Q: What does r2SCAN+rVV10 give for a film of CuSe2(010) on IrF3(10-14)?
A: The minimum distance across the interface d_min is 2.22 Å and the interfacial dipole shift is -2.11 eV.